With rev-vdW-DF2, we obtain for the bond-breaking step that turns adsorbed CH3NCH2 into adsorbed CH2NCH2 plus hydrogen adatom on Ni/Si-terminated NiSi(111) a C-H separation at the saddle point for the dissociating bond of 1.62 Å, a modulus of the imaginary harmonic frequency of the transition structure on a rigid slab of 493 cm⁻¹, a net adsorbate charge at the transition state from Bader analysis of -1.35 e and a change in forward activation energy on including zero-point energy of -0.14 eV.
With r2SCAN+rVV10, we obtain for α-Al2O3(0001) (initially bare) at a coverage of 15.3 HCl/nm² (1.37 nm² supercell) (remark: a rebuilt layer, which a real surface needn't reach) a mean net atomic charge (Bader) of added Cl with 1 Al neighbors of -0.81 e and an average Cl-Al distance for added Cl with 1 bonded Al neighbors of 2.132 Å.
With r2SCAN meta-GGA, we obtain for a zirconium–oxygen divacancy in monoclinic zirconium dioxide (P21/c) (net charge -2, at the O lattice position having 3 Zr atoms 2.05 to 2.16 Å away) (remark: such values missed their lab check) an O 1s BE(defective) − BE(pristine), initial state only, single atom, higher-valued of 2 kinds of site at 3.1 Å from the defect centre of 0.15 eV, a ΔE_B(O 1s) w.r.t. perfect bulk (initial-state approx., 1 atom, 3.2 Å from defect center) of -0.08 eV, an initial-state O 1s ΔBE referenced to the defect-free host (1 atom, distance to defect center 3.3 Å, algebraic minimum over 2 nonequivalent sites at that distance) of -1.06 eV, an O 1s BE(defective) − BE(pristine), initial state only, single atom, higher-valued of 2 kinds of site at 3.3 Å from the defect centre of -0.24 eV, a ΔE_B(O 1s) w.r.t. perfect bulk (initial-state approx., 1 atom, 3.4 Å from defect center) of -1.04 eV and a ΔE_B(O 1s) w.r.t. perfect bulk (initial-state approx., 1 atom, 4.1 Å from defect center) of -0.21 eV.
With DFT-LDA, we obtain for aluminum- and cerium-doped Pca2_1 Hf0.5Zr0.5O2 with the two dopants on 6.25% and 3.12% of the cation sites respectively and 1.56% of the O sites vacant for charge compensation (stress-free, Zr15Hf14Al2CeO63 SQS supercell, one configuration) (remark: not checked against measurements) an average high-frequency dielectric constant ε_∞ of 5.34.
With r2SCAN + harmonic transition-state theory, we obtain for a Ga dangling bond with two As and one O back-bond near the Al2O3/Ga-terminated GaAs(001) interface (0.5 Å into the GaAs from interface 2, the lower cation-terminated (001) face of GaAs against Al2O3, total charge 0, reaction: Ga• + H2 → Ga-H + H) (remark: one path at one site in one model; the released atom ends up bonded, not free; only H's modes are counted; no tunnelling; not checked against measurements) a forward H/D kinetic isotope effect at 125 °C of 4.0, a forward H/D kinetic isotope effect at 400 °C of 2.7, a k_r,H/k_r,D at 125 °C of 2.6 and a k_r,H/k_r,D at 400 °C of 1.9.
Calculations on Ru_5 on bare β-Mo2N-type tetragonal W2N(001) (most stable three-dimensional or standing geometry) with GGA-PBEsol (remark: the surface is metastable, as it has a lower form) yield a smallest Ru-Ru separation within the cluster of 2.40 Å, a closest contact with a surface N atom of 2.02 Å, an overall charge state of the cluster from Bader charge analysis of -0.98 e, a net spin magnetisation of the cluster by Hirshfeld partitioning of 0.0 Bohr magnetons and an energy to detach the cluster from the support with its shape held frozen (positive if bound) of 16.28 eV.
With r2SCAN meta-GGA, we obtain for Sr-substituted polar orthorhombic Hf0.5Zr0.5O2 with Sr on 3.12% of cation sites and 1.56% of the O sites vacant to compensate it ((001) layer biaxially strained by -2%, one Zr16Hf15SrO63 quasirandom cell, no configurational averaging) (remark: not checked against measurements) an a lattice parameter of 5.172 Å, a lattice constant b of 4.956 Å and a lattice parameter c of 5.170 Å.
Calculations on the Y adatom defect in free-standing monolayer MoTe2 (2H phase) with dielectric-dependent range-separated hybrid r2SCAN (remark: a further charge may be stable) yield a stable defect charge q (E_F = midgap) of 1 e, a stable charge state, max. of 2 e and a lowest accessible stable charge state q of -1 e.
With HSE06 hybrid DFT, we obtain for an aluminum substitutional on carbon in silicon carbodiimide nitride (Aea2) (remark: the host's gap may be too narrow; not checked against measurements) a transition level (3+/0) above E_v of 1.32 eV, a transition level (3+/0) below E_c of 4.49 eV, an acceptor level (0/1-) above E_v of 2.17 eV and an acceptor level (0/1-) below E_c of 3.64 eV.
With DD-r2SCAN, we obtain for a silicon self-interstitial in 4H-silicon carbide (N↑ − N↓ equivalent to 1 μB at q = +1 and 0 μB at q = 0) (remark: a lower state was found; one charge is never the lowest (negative U); such values missed their lab check) a lattice relaxation energy in charge state +1, starting from the relaxed structure of charge state 0 of 0.44 eV, a S_HR in charge state +1, from the geometry of charge state 0 of 6.5, an effective phonon energy at charge +1, +1/0 configuration coordinate of 60 meV, a lattice relaxation energy in charge state 0, starting from the relaxed structure of charge state +1 of 0.42 eV, a S_HR in charge state 0, from the geometry of charge state +1 of 6.2 and an effective phonon energy at charge 0, +1/0 configuration coordinate of 61 meV.
Calculations on missing oxygen atom in amorphous In-Ga-Zn oxide with In, Ga and Zn in the atomic ratio 3:1:2 (168-atom supercell, sample 1, E_F at the CBM, referenced to ½O2) with HSE06 (relaxed in HSE06) (remark: a learned potential made the glass; not checked against measurements) yield a defect formation energy at the lowest-energy site, q = 0 of 2.43 eV.
With rev-vdW-DF2, we obtain for trimethyl(pyrrolidino)silane adsorbed on bare TiN(100) (adsorbed without dissociation, 0.86/nm²) a min. d(N–Ti), adsorbate N to surface Ti of 2.67 Å.
Calculations on a Zn atom (bonded to 4 O; 3.80 Å from the defect) at an O vacancy holding one H (charge +1; as H on metal; the missing O was bonded to 4 Zn; nearest metals Zn at 2.0 Å, Zn at 2.1 Å, Zn at 2.2 Å, Zn at 2.6 Å and Zn at 3.6 Å) in amorphous In-Zn-O with In:Zn = 1:5 with r2SCAN meta-GGA (remark: not checked against measurements; a learned potential made the glass; includes a lasting rearrangement of the glass; without the cell's charged background, about 0.2 eV higher per unit of positive charge; with the core hole its sign may differ) yield a Zn 1s binding energy shift in the initial-state approximation, relative to the Zn mean in the pristine film of 1.14 eV and a Zn 1s BE shift (initial state only, same atom, defective minus pristine) of 0.19 eV.
Calculations on Hf5GaSn3 (P63/mcm) (r²SCAN geometry) with r2SCAN + Boltzmann transport with a constant mean free path (remark: this method missed its lab check; the bands' parts of the mean Hall coefficient nearly cancel, so unequal scattering could change even its sign; so anisotropic that a polycrystal's value can lie far from the mean) yield an effective carrier density derived from the magnitude of the averaged Hall coefficient at 295 K of 4.42 ×10²² cm⁻³ and a Hall mobility at 295 K normalized to a 1 nm mean free path of 0.691 cm²/Vs.
Calculations on hydrogen at an interstitial site complexed with an arsenic-site vacancy in ZB gallium(III) arsenide (charge +1, spin 1/2, about Cs symmetry, nucleus: As with 4 Ga at 2.45 Å, 6.22 Å from the atom with the most spin) with PBEsol on HSE06 geometries (remark: this charge is never the stable one) yield a spin density integrated over the atom's Voronoi cell of 0.016 electrons.
With PBE0-D3(BJ)//ωB97X-D3(BJ), we obtain for the gas-phase dissociative electron attachment e⁻ + Ti(OMe)3 → Ti(OMe)2 + OCH3⁻ (remark: not checked against measurements) a thermochemical reaction threshold ΔE(0 K) of 3.07 eV.
With detailed balance with unit sticking on r2SCAN+rVV10//rev-vdW-DF2, we obtain for IrCl(CO)3/IrSi(011), Si-terminated, axes b < a < c (remark: the same calculation in rev-vdW-DF2 missed its lab check on binding energies; some starts fell apart, so it may be short-lived) a log10 k_des (s⁻¹) at 200 °C of -17.9, a log10 k_des (s⁻¹) at 300 °C of -11.7 and a log10 k_des (s⁻¹) at 400 °C of -7.3.
Calculations on the reaction MoCl5 → MoCl4* + Cl* at a full inhibitor layer of pyrrole (bound by pyrrole → C4H4N* + ½ H2; 4.7 per nm²) on bare W(110) (1.48 nm² cell) with r2SCAN+rVV10 (remark: not checked against measurements; from a constrained structure, not a true saddle; the top may be a constrained point on the way into the layer) yield a transition-state level, with the zero of energy at the separated reactants of -0.99 eV and a transition-state energy difference between the inhibited and uninhibited surfaces (inhibited − uninhibited, each at its best site) of 5.77 eV.
With r2SCAN meta-GGA, we obtain for F on O's site in amorphous In-Ga-Zn oxide (In:Ga:Zn = 10:1:1) (at an O site originally bonded to In at 2.07 Å, In at 2.10 Å, In at 2.16 Å, Fermi level at the conduction band minimum, against ½F2 and ½O2) (remark: a learned potential made the glass; not checked against measurements; one site in one model; the ion has left its site, so it's more like an interstitial near a neutral vacancy; in a larger cell the conduction band may take its electrons) an E_form, charge state -1 of 0.84 eV.
With optB88-vdW//rev-vdW-DF2, we obtain for the reaction 3 Ir(Me-amd)(CO)2(g) + 5/2 Si2H6(g) → Ir3Si5(s) + 3 CH3CHNCH3(g) + 3 HCN(g) + 6 CO(g) + 9 H2(g) (Me-amd: N,N'-dimethylacetamidinate) (remark: this method missed its lab check, putting depositions too far uphill) a ΔE_rxn (electronic) of 3.59 eV, a ΔG_rxn (200 °C, each gas at 1 bar) of -6.96 eV, a ΔG_rxn (300 °C, each gas at 1 bar) of -8.87 eV and a ΔG_rxn (400 °C, each gas at 1 bar) of -10.78 eV.
Calculations on the gas-phase oxidative addition Rh(C2H4)(acac) + H2O → RhH(C2H4)(acac)(OH) (acac: acetylacetonate) with ωB97M-V//ωB97X-D3(BJ) (remark: this method missed its lab check on transition metals' reaction enthalpies; a species has a lower, rearranged form) yield a 298 K reaction enthalpy of -24.8 kJ mol⁻¹, a ΔG_rxn (100 °C, 1 bar) of 31.9 kJ mol⁻¹, a ΔG_rxn (200 °C, 1 bar) of 47.2 kJ mol⁻¹, a ΔG_rxn (300 °C, 1 bar) of 62.3 kJ mol⁻¹ and a ΔG_rxn (400 °C, 1 bar) of 77.3 kJ mol⁻¹.
With harmonic transition-state theory on r2SCAN+rVV10//rev-vdW-DF2, we obtain for cyclo[C(CHCH)CHCHCHCH]* + * → cyclo[C(CHCH)CCHCHCH]* + H* over Rh(211) (remark: the same calculation in rev-vdW-DF2 missed its lab check on barriers; the slab's lower magnetic state isn't used) a log₁₀ of the forward rate constant k_f (s⁻¹) at 200 °C of 9.7, a log₁₀ of the forward rate constant k_f (s⁻¹) at 300 °C of 10.4, a log₁₀ of the forward rate constant k_f (s⁻¹) at 400 °C of 10.8 and a log10 of the backward rate constant in site⁻¹ s⁻¹ at 300 °C and unit coverages of 6.5.
Calculations on one Ar atom on free-standing graphene with a single C vacancy (in its physisorption well) with r2SCAN+rVV10 yield a vertical distance from the central plane of the sheet of 3.27 Å, a lateral offset from the center of the defect of 0.56 Å, a net Bader charge of argon of 0.00 e, a shortest distance between the guest Ar and the C atoms of the sheet of 3.45 Å, a largest shift in position of a sheet atom of 0.04 Å and a net spin magnetic moment μ_s of 2 Bohr magnetons.
Calculations on AlMe2Cl adsorbed on Ru(0001), with a full layer of H in fcc hollows (adsorbed without dissociation, 0.99/nm²) with RPA@PBEsol//r2SCAN+rVV10 (remark: not checked against measurements; counts from the monomer, though the vapour can be largely dimers) yield an electronic adsorption energy ΔE_ads, exothermic negative of -0.39 eV.